Simulation summary

| crystal | space group | functional | result |
|---|---|---|---|
| KScSe2 | R-3m, no. 166 | r²SCAN | theoretical density 3.85 g/cm³; formation energy with respect to competing phases -131 meV atom⁻¹; E_coh per atom 4.36 eV/atom |
| Cd4CsP3 | P4/mmm, no. 123 | r2SCAN+rVV10 | theoretical density 5.47 g/cm³; formation energy with respect to competing phases 4 meV atom⁻¹; E_coh per atom 2.38 eV/atom |
| CuSnTi | P63mc, no. 186 | r2SCAN+rVV10 | theoretical density 7.69 g/cm³; formation energy with respect to competing phases 9 meV atom⁻¹; E_coh per atom 4.44 eV/atom; density of states at the Fermi energy 0.40 per eV per atom |
| I3K | Pnma, no. 62 | r²SCAN | theoretical density 4.03 g/cm³; formation energy with respect to competing phases -8 meV atom⁻¹; E_coh per atom 2.03 eV/atom |
| F2N2O4Xe | P-1, no. 2 | rev-vdW-DF2 | theoretical density 2.95 g/cm³; formation energy with respect to competing phases 87 meV atom⁻¹ |
| Na4O4Sn | P-1, no. 2 | r²SCAN | theoretical density 3.42 g/cm³; formation energy with respect to competing phases 26 meV atom⁻¹; E_coh per atom 3.81 eV/atom |
| Co2Ga3Tm | Cmcm, no. 63 | r²SCAN | theoretical density 9.00 g/cm³; formation energy with respect to competing phases 46 meV atom⁻¹; density of states at the Fermi energy 0.48 per eV per atom |
| PdSn4 | Ccce, no. 68 | r2SCAN+rVV10 | theoretical density 8.13 g/cm³; formation energy with respect to competing phases 29 meV atom⁻¹; E_coh per atom 3.85 eV/atom; density of states at the Fermi energy 0.31 per eV per atom |
| BC2Y2 | I4/mmm, no. 139 | r²SCAN | theoretical density 4.88 g/cm³; formation energy with respect to competing phases 1 meV atom⁻¹; E_coh per atom 6.52 eV/atom; density of states at the Fermi energy 0.47 per eV per atom |
| CaMg8Pd4 | I4/mmm | r²SCAN | theoretical density 4.39 g/cm³; formation energy with respect to competing phases 29 meV atom⁻¹; E_coh per atom 2.96 eV/atom; density of states at the Fermi energy 0.39 per eV per atom |
| Ga2O6Sr3 | R-3m, no. 166 | r²SCAN | theoretical density 4.64 g/cm³; formation energy with respect to competing phases 53 meV atom⁻¹; E_coh per atom 5.17 eV/atom |
| GaNb3O9 | Pmma, no. 51 | r²SCAN | theoretical density 5.19 g/cm³; formation energy with respect to competing phases 100 meV atom⁻¹; E_coh per atom 6.31 eV/atom |